r²SCAN+rVV10//rev-vdW-DF2 gives breakdown of Al(C<sub>2</sub>H<sub>5</sub>)F already adsorbed on Al/Ni-terminated NiAl(110) into AlF* and C<sub>2</sub>H<sub>5</sub>* (remark: this method puts whole depositions too far uphill) an energy of reaction with all species adsorbed separately of 0.86 eV.
r²SCAN+rVV10 on rescaled PBEsol geometries gives the ledge along [1-12] on the (110)-oriented surface of Cu (copper) in Fm-3m (unreconstructed, monatomic step, from vicinal (5 3 -1), terrace width 4.1 Å) (remark: rough, as it depends on the slab's thickness; such dipoles came out smaller than the few measured ones) a step-induced dipole moment μ per edge repeat (μ > 0 lowers the work function) of 0.013 D.
RPBE ΔSCF on r²SCAN+rVV10 geometries predicts that an O atom (in HO2; bonded to H and O, and to Ti of the surface) of reacted O2 (turned into HO2 (with H from the slab, on Ti)) on fully oxygen-covered TiN(111), with the O adatoms extending the N sublattice and a third of them carrying H (1.08 nm⁻² coverage) (remark: its lab check passed, but had no case like this; an idealized termination; other products may be lower) has an O 1s core-level binding energy relative to E<sub>F</sub> (calibrated against one experimental peak) of 533.19 eV.
transition-state theory on rev-vdW-DF2//r²SCAN+rVV10 predicts that octylphosphonic acid adsorbed on a-SiO<sub>2</sub> with an OH site density of 4.1 sites/nm² (lateral cell area 2.90 nm², under 10 Pa of gas) (remark: not checked against measurements; one patch of a glass that a learned potential made; the slab has a lower form) has a log10(equilibrium coverage) of the molecularly adsorbed species at 250 °C, as a fraction of sites and with reactions neglected of -1.6.
r²SCAN+rVV10 gives a surface Ir atom (bonded to H and 9 Ir; 0.1 Å above the adsorbate-free surface's top heavy atom) beside the adsorbed product of the step N2H4 → NHNH2* + H* (N2H4 dissociates at a bond to H) on clean Ir(111) (0.98 nm⁻² coverage) (remark: the product may have lower forms) a bonded Ir–H distance of 1.59 Å, a shortest Ir–Ir bond length of 2.68 Å and a maximum bond distance r<sub>max</sub>(Ir–Ir) of 2.76 Å.
r²SCAN+rVV10 predicts that polar orthorhombic (Pca2_1) Hf<sub>0.5</sub>Zr<sub>0.5</sub>O<sub>2</sub>, Al on 12.5% of cation sites, Si on 6.25% of cation sites, compensating O vacancies on 3.12% of O sites (zero external stress, random alloy modelled by one Hf<sub>13</sub>Zr<sub>13</sub>Al<sub>4</sub>Si<sub>2</sub>O<sub>62</sub> SQS) (remark: not checked against measurements; the polar phase is strongly distorted; uncertain, as one strain is very soft) has a Hill-averaged bulk modulus of 144 GPa and a Hill average of the shear modulus, μ<sub>H</sub> of 54 GPa.
LAK on r²SCAN geometries predicts that 4H-SiC (P63mc) doped with 7.6×10²⁰ cm⁻³ As (1.56% of the Si sublattice) (dopants: neutral and periodic, site: quasi-cubic, neighbors: 4 C, lattice: undoped r2SCAN, site symmetry: 3m, SOC: off) (remark: not checked against measurements; another form is close in energy, and other methods may prefer it) has a Fermi level position above the CBM (pristine host, same electron density, compensating jellium) of 0.285 eV.
r²SCAN + SOC + Boltzmann transport with a constant mean free path gives C15 LuRh<sub>2</sub> in Fd-3m (r2SCAN lattice parameters and atomic positions) (remark: the same calculation in r2SCAN missed its lab check) a low-field ordinary Hall constant at 295 K (positive if hole-like) of 1.30 ×10⁻¹⁰ m³/C.
PBEsol on HSE06 geometries predicts that Fe at the Al position (FeAl) in sapphire (aluminum(III) oxide) (charge -1, spin 2, about C1 symmetry, nucleus: Al with 6 O at 1.86 to 1.99 Å, 3.44 Å from the atom with the most spin) (remark: the isotropic part lacks core polarization) has an isotropic hyperfine parameter a for ²⁷Al of 2.39 MHz and a b(²⁷Al) = (A<sub>∥</sub> − A<sub>iso</sub>)/2 of 0.59 MHz.
transition-state theory on optB88-vdW//r²SCAN+rVV10 (no better than guessing on published processes) predicts that the initial uptake of bis(2,4-dimethylpentadienyl)ruthenium with no inhibitor on adsorbate-free Ru(0001) against non-crystalline Si<sub>3</sub>N<sub>4</sub> with 4.3 NH<sub>2</sub> and 4.3 NH per square nanometre (10 Pa precursor partial pressure) (remark: r2SCAN+rVV10 missed its lab check on sticking probabilities; first steps on ideal surfaces, not a film's selectivity; one patch of a glass that a learned potential made; the slab has a lower form; this approach missed its lab check on selectivity; uptake on Ru(0001) may be too high) has a log10 of the ratio of the uptake rate on Ru(0001) to that on Si<sub>3</sub>N<sub>4</sub> at 150 °C of 10.4, a log10 of the ratio of the uptake rate on Ru(0001) to that on Si<sub>3</sub>N<sub>4</sub> at 250 °C of 8.1 and a log10 of the ratio of the uptake rate on Ru(0001) to that on Si<sub>3</sub>N<sub>4</sub> at 350 °C of 6.8.
r²SCAN predicts that an O atom (bonded to 3 In; 3.66 Å from the defect) at an O vacancy holding two H (charge 0; as two H on metals; the missing O was bonded to 2 In and 2 Zn; nearest metals In at 2.1 Å, Zn at 2.2 Å, Zn at 2.3 Å, In at 2.3 Å and Zn at 3.3 Å) in amorphous In-Zn mixed oxide with a molar In-to-Zn ratio of 2:1 (remark: such values missed their lab check; a learned potential made the glass) has a ¹⁷O NMR quadrupolar coupling parameter C_Q of 3.98 MHz and a quadrupolar asymmetry parameter η<sub>Q</sub> of 0.45.
PBEsol on rescaled r²SCAN geometries predicts that vacancy-trapped boron in Rh (elemental rhodium) in Fm-3m (equilibrated vacancies, P_B<sub>2</sub>H<sub>6</sub> = P_H<sub>2</sub> = 1 bar, provided no compound phase forms) (remark: not checked against measurements; beyond the dilute limit, so only a formal value) has a log₁₀ solubility of B (B/host atomic ratio) at 400 °C of -1.8 and a log₁₀ solubility of B (B/host atomic ratio) at 800 °C of 1.3.
scalar-relativistic r²SCAN gives an isolated neutral B–Ti atom pair (energetically most favorable electronic state identified) a HOMO energy at 0.8 Å of -1.46 eV, a HOMO energy at 0.9 Å of -1.80 eV, a HOMO energy at 1 Å of -3.32 eV, a HOMO energy at 1.1 Å of -3.82 eV, a HOMO energy at 1.2 Å of -4.14 eV and a HOMO energy at 1.3 Å of -4.07 eV.
PBE0-D3(BJ)//ωB97X-D3(BJ) predicts that gaseous AuCl(CNMe) (name: chloro(methyl isocyanide)gold) (remark: not checked against measurements) has a vertical ionization potential of 9.26 eV, an AIE of 9.22 eV, an adiabatic electron affinity (AEA) of 0.64 eV and a VDE (anion) of 2.01 eV.
HSE06 predicts that an O vacancy plus 2 H near the a-SiO<sub>2</sub>/a-InGaZnO<sub>4</sub> heterointerface, model 2 (6.6 Å into the a-InGaZnO<sub>4</sub> from interface 1) (remark: one site in one model; a nearby site is lower; a lower state of another sort isn't counted; a lower structure may be missing; the passivant doesn't stay bonded at the defect; includes a wider rearrangement of the stack; an unsure charge correction; not checked against measurements) has an E<sub>b</sub> relative to 2 free H atoms (positive if bound), E<sub>F</sub> at the VBM of a-InGaZnO<sub>4</sub> of 13.97 eV and a binding energy against dissociation into 2 free H atoms (positive = bound), at E<sub>F</sub> = E<sub>V</sub> + E<sub>g</sub>/2 of amorphous InGaZnO<sub>4</sub> of 11.35 eV.
r²SCAN gives substitutional Ni on the Al site at the Σ5(310)[001] symmetric tilt grain boundary of CsCl-type RuAl (with 3.55 solute atoms per square nanometre) (remark: the functionals differ on the solute's moment) a Ni solute magnetic moment of 0.33 μB.
binary-encounter-Bethe (BEB) theory on Hartree-Fock orbitals with an ωB97M-V threshold predicts that gaseous TaF5(OMe2) (name: (dimethyl ether)pentafluorotantalum) (remark: not checked against measurements; Hartree-Fock's electronic state may differ from DFT's) has a total ionization cross section at an incident electron energy of 100 eV of 14.0 Å², a total ionization cross section at an incident electron energy of 200 eV of 12.7 Å², a total ionization cross section at an incident electron energy of 500 eV of 8.28 Å² and a total ionization cross section at an incident electron energy of 1000 eV of 5.25 Å².
HSE06 predicts that Zn at the Ga position (ZnGa) in α-gallium sesquioxide in R-3c (chemical potentials referenced to the elemental phases) (remark: not checked against measurements) has a formation energy (E<sub>F</sub> = E<sub>g</sub>/2) of 2.14 eV, a most stable charge state with the Fermi level at midgap of -1 e, a formation energy E<sub>f</sub> of the defect with charge +1 for a Fermi level at the top of the valence band of 3.17 eV, a formation energy E<sub>f</sub> of the defect with charge 0 for a Fermi level at the top of the valence band of 3.74 eV and a formation energy E<sub>f</sub> of the defect with charge -1 for a Fermi level at the top of the valence band of 4.46 eV.
optB88-vdW//rev-vdW-DF2 gives WCl<sub>2</sub>(ads) → WCl(ads) + Cl(ads) on the W(110) surface (remark: the same calculation in rev-vdW-DF2 missed its lab check) an E<sub>a</sub> from the adsorbed reactant of 0.75 eV.
HISS gives SiO<sub>2</sub>/Si(111) interface with a nearby oxygen vacancy (2.2 Å into a-SiO<sub>2</sub> from interface 2, 2 Si neighbors (E<sub>F</sub> = E<sub>VBM</sub> of Si, μ set by O<sub>2</sub> molecules)) (remark: one site in one model; not checked against measurements) a formation energy (q = 0) of 5.56 eV.
r²SCAN-D4//ωB97X-D3(BJ) predicts that gaseous RhHF5 (remark: the doublet is spin-contaminated, so the true gap may be twice this; a species has a lower, rearranged form) has an energy of the doublet relative to the quartet of 146.2 kJ/mol.
HSE06-D3//r²SCAN+rVV10 gives SiH2Cl2 adsorbed on bare GaAs(110) (coverage 0.74 per nm², intact) (remark: the same calculation in r2SCAN+rVV10 missed its lab check; at best metastable, as a reacted form is lower in r2SCAN+rVV10) an adsorption energy (negative if bound) of -0.70 eV.
PBE0-D3(BJ)/SMD//B3LYP-D4 with no outer waters predicts that the aqueous conversion of [FeF5(H2O)]²⁻ (octahedral, sextet) to [FeF5]²⁻ (trigonal bipyramidal, sextet) (water gained or lost referenced to the liquid) (remark: not checked against measurements) has a ΔG° at 25 °C of -10.5 kJ/mol.
r²SCAN gives He trapped at a vacancy in Mo in Im-3m (He next to 14 Mo) (remark: rough, from a coarse k-mesh) a V<sub>rel</sub> of -3.1 Å³.